FrCrSe2 in R3m | r2SCAN meta-GGA | magnetic moment 0.8 μB per atom
(10-10)-oriented SrNiSi2 surface in R-3m, 4.5 Å thick film | TM (remark: doubtful) | mean density of states in a window of roughly ±0.2 eV centred on EF 0.542 states/eV per atom
Zr2Ti4NbN7 in R-3m, Sn replacing Ti (site 2 of 2), 25% Sn doping | HSE06 hybrid DFT | mean density of states in a window of roughly ±0.4 eV centred on EF 0.206 states/eV per atom
SnMoSe4 in Cm | r2SCAN+rVV10 | mean density of states in a window of roughly ±0.2 eV centred on EF 0.412 states/eV per atom
SnSi7GeC in Cm | r2SCAN meta-GGA | bulk modulus 95 GPa
(110)-oriented MnIr4 surface in I4/m, 12.7 Å thick film | DFT-LDA (remark: not the ground state) | magnetic moment 0.5 μB per atom
MnPdTe4 in C2/m | DFT (PBEsol) | lowest optical-branch frequency at the BZ center (negative for an imaginary mode) 50.55 cm^-1
ordered Sn0.5Ge0.5SSe in P3m1, P replacing Se (next to 3 Ge), substituted fraction x = 1/8 | r2SCAN+rVV10 | calculated energy gap between occupied and unoccupied states 0.165 eV
ordered Cd0.25Hg0.5Zn0.25Te in P-42m | DFT-LDA | calculated energy gap between occupied and unoccupied states 0.000 eV
SnZnSSe in P3m1, two-dimensional structure, 1L nanosheet | HSE06 hybrid DFT | electron effective mass 0.56 m₀
Lu2PdPtSi2 in Pc | PET-MAD-S 1.6 (machine-learned potential) | Voigt–Reuss–Hill shear modulus 35.36 GPa | E_VRH 96.15 GPa | max. Γ phonon freq. (computed cell) 360.5 cm^-1 | formation energy referenced to the I41md phases of LuPtSi and LuPdSi -0.074 meV atom⁻¹ | Hill-averaged Poisson ratio 0.360 | longitudinal wave velocity of the polycrystalline aggregate 3.951 km/s
(010)-oriented Sc6BiSe3 surface in P21/m, 7.7 Å thick film | optB88-vdW | mean density of states in a window of roughly ±0.2 eV centred on EF 1.167 states/eV per atom
RuB, film with its surfaces parallel to the (11-20) planes, approximately 7 Å thick, with Os on the outermost Ru sites | MS1 | work function φ 4.8 eV
Ti2C in I41/amd, Sn replacing Ti, substituted fraction x = 1/16 | HSE06 hybrid DFT (remark: doubtful: it includes the strain energy of another functional's geometry) | substitution energy 2.8 eV
(11-20)-oriented BaHfAs2 surface in R-3m, 10.0 Å thick film | r2SCAN+SOC (remark: doubtful: it includes the strain energy of another functional's geometry) | E_surf 0.8 J m⁻²
CaScCuS3 in Cmcm, Sr replacing Sc, substituted fraction x = 1/6 | r2SCAN meta-GGA | substitution energy 1.6 eV
MgPdAu6 in Fmmm | r2SCAN meta-GGA | average volume per atom 17 Å^3/atom
(001)-oriented Sr2La2O5 surface in Cmce, 13.6 Å thick film | MACE-MPA-0 (machine-learned potential) | E_surf 1.2 J m⁻²
(100)-oriented BaMnFeP2 surface in I-4m2, 3.8 Å thick film | PBEsol+DMFT | largest local d moment surviving at long times in the paramagnet 3.593 μ_B | largest instantaneous d-electron local moment 3.732 μ_B
ScNi2Cu4 in I4/mmm | PET-OMat-S (machine-learned potential) | Voigt–Reuss–Hill shear modulus 46.96 GPa | E_VRH 126.5 GPa | C11 186.1 GPa | C12 138.6 GPa | C13 85.73 GPa | C33 251.0 GPa
SnCdHg2S4 in I-4 | PET-OMAD-S (machine-learned potential) | formation energy from the elements -0.3 eV per atom
Hf4Ti2CN5 in P3m1 | DFT-LDA | mean density of states in a window of roughly ±0.4 eV centred on EF 0.308 states/eV per atom
CaCu3O4 in Cmmm, Ba replacing Ca, substituted fraction x = 1/4 | BEEF-vdW (remark: doubtful: the moment doesn't fit the electron count, so bands are partly filled on this k-mesh) | total spin magnetic moment of the cell 2.891 μ_B | largest local spin magnetic moment μ_spin 0.360 μ_B
(100)-oriented ThFe2Si2 surface in I4/mmm, 4.0 Å thick film | r2SCAN meta-GGA | mean density of states in a window of roughly ±0.2 eV centred on EF 0.583 states/eV per atom | spin polarization ratio near the Fermi energy 2.10 % | largest local spin magnetic moment μ_spin 1.622 μ_B
IrAl3 in Pnma, (010) surface, 11.5 Å film | HSE06 hybrid DFT | work function φ 3.7 eV
CsLiCuAgBr4 in C2 | r2SCAN meta-GGA (remark: doubtful: two programs disagree under PBEsol) | average volume per atom 32 Å^3/atom
Sc2CoSi2 in P4/mbm, neutral Si vacancy, 30-atom cell | DFT (PBEsol) | mean density of states in a window of roughly ±0.4 eV centred on EF 0.796 states/eV per atom
ordered TaPd9In1.5Ga0.5 in I4/mmm | r2SCAN meta-GGA | formation energy from the elements -0.5 eV per atom
Sb4TeSe3Br4 in P3m1 | SCAN+rVV10 | calculated bandgap 1.0 eV
UNi4Al in F-43m, neutral Ni-on-Al antisite defect, relative to the pure elements, supercell of 24 atoms | r2SCAN+rVV10 | formation energy 0.1 eV
Ba2IrO4 in I4/mmm | r2SCAN meta-GGA | mean density of states in a window of roughly ±0.4 eV centred on EF 0.451 states/eV per atom
Au4Ag3Al in P4/mmm, neutral Ag vacancy (site 1 of 2), relative to the pure elements, supercell of 32 atoms | MS1 (remark: doubtful: it includes the strain energy of another functional's geometry) | formation energy 1.0 eV